Simulation summary

When aqueous [Ca(C2H4O7P2)(H2O)5]²⁻ (pentagonal bipyramidal, singlet, ligand bound by 2 phosphoryl O, protonated at alcohol O; ligand, in any protonation state: 1-hydroxyethane-1,1-diphosphonate) is calculated with ωB97M-V/SMD//B3LYP-D4 with no outer waters, the Wiberg bond index between Ca and the ligand's phosphoryl O is 0.06, the Ca–O$_{w}$ Wiberg bond index (min) is 0.04 and the max. WBI(Ca–OH2) is 0.07.